crystal	symmetry	method	computed band gap [eV]
Al2MgSiAs4	No. 7	r2SCANh	1.94